DFT results

At the r²SCAN level, a substitutional iron impurity at the nickel site (site 3 of 4) in monoclinic CaY3Ni8 (space group Cm) (1 in every 24 substituted) shows a length of lattice vector a of 8.678 Å, a cell length b of 5.068 Å, a cell parameter along the c axis of 8.776 Å, a ⟨d⟩ from the doped site to its 6 NNs of 2.489 Å and an atomic volume change ΔΩ/Ω0 of 0.743 %.

At the r²SCAN level, a substitutional aluminum impurity at the silicon site (site 4 of 5) in trigonal ordered Sn0.375Si0.625 (space group P3m1) (with 20% aluminum) shows a length of lattice vector a of 4.090 Å, a cell parameter along the c axis of 14.22 Å, a ⟨d⟩ from the doped site to its 4 NNs of 2.533 Å and an atomic volume change ΔΩ/Ω0 of 2.712 %.

At the r²SCAN level, orthorhombic In4GaB2As7 (space group Imm2) shows a length of lattice vector a of 3.975 Å, a cell length b of 28.33 Å and a cell parameter along the c axis of 5.674 Å.

According to r2SCAN+D3(BJ), W substituting for Ga in GaS (space group R-3m) (1 in 14) has a length of lattice vector a of 3.598 Å, a cell parameter along the c axis of 23.12 Å, a ⟨d⟩ from the doped site to its 4 NNs of 2.353 Å and an atomic volume change ΔΩ/Ω0 of 0.090 %.